Simulation summary

PET-OMat-S (machine-learned potential) gives ordered TaW0.5Mo1.5 in P4/mmm a formation energy of -0.1 eV per atom.
DFT (LDA) gives CuGa2Pd4Sc in P4/mmm (remark: doubtful: it includes the strain energy of another functional's geometry) a formation energy of -0.7 eV per atom.
DFT-HSE06 gives Al4AsP2Sb in P3m1 a formation energy of -0.5 eV per atom.
r2SCAN+D3(BJ) predicts that SbTe2 in C2/m has a formation energy of -0.1 eV per atom.
AM05 gives Ag5BiF8 in C2/m (remark: doubtful: it includes the strain energy of another functional's geometry) a formation energy of -1.2 eV per atom.
SCAN predicts that Ga3In2P3Se3 in Pmm2 (remark: doubtful: it includes the strain energy of another functional's geometry) has a formation energy of -0.5 eV per atom.
PET-MAD-S 1.6 (machine-learned potential) gives SrMg2Al2 in I4/mmm a formation energy of 0.0 eV per atom.
r2SCAN+D3(BJ) predicts that Al3GaIn2P6 in P31m (remark: doubtful: it includes the strain energy of another functional's geometry) has a formation energy of -0.5 eV per atom.
DFT-PBEsol gives ordered AgGe0.5Sn0.5 in P4/mmm a formation energy of 0.1 eV per atom.
r2SCAN+rVV10 gives AlSiYZn2 in Imm2 a formation energy of -0.4 eV per atom.
DFT (LDA) gives AlCuSnTe4 in I-4 a formation energy of -0.2 eV per atom.
MACE-MPA-0 (machine-learned potential) predicts that Al5CuPt2 in Pm (remark: doubtful: it relaxed to a cell whose proportions differ from the given one's by over 8%) has a formation energy of -0.5 eV per atom.
RPA@r2SCAN predicts that V2Co in Fmmm has a formation energy of 0.0 eV per atom.
DFT (LDA) predicts that Pb3SnS3Se in R3m (remark: doubtful: it includes the strain energy of another functional's geometry) has a formation energy of -0.5 eV per atom.
DFT-HSE06 predicts that AsKS2 in P-3m1 has a formation energy of -0.5 eV per atom.
TM gives KLiNb2O6 in R3 a formation energy of -2.6 eV per atom.
DFT-PBEsol predicts that Cu2GaZr in Fm-3m has a formation energy of -0.3 eV per atom.
DFT (LDA) gives Al5CuNbTi in P4/mmm (remark: doubtful: it includes the strain energy of another functional's geometry) a formation energy of -0.3 eV per atom.
PBEsol+D3 predicts that Ag3FS in R3 has a formation energy of -0.4 eV per atom.
DFT-r2SCAN gives GeMg4Mn4Si3 in I4mm (remark: not the ground state) a formation energy of -0.2 eV per atom.
BEEF-vdW predicts that MgHgZn2Te4 in Cm has a formation energy of -0.4 eV per atom.
DFT-r2SCAN predicts that SrAu2GeSn in Imm2 has a formation energy of -0.5 eV per atom.
r2SCAN+D3(BJ)-ATM gives AlF9Sc2 in P-3m1 a formation energy of -4.1 eV per atom.
vdW-DF predicts that C2CdMgN4 in R-3m (superlattice, 1/1 stacking) has a formation energy of -0.5 eV per atom.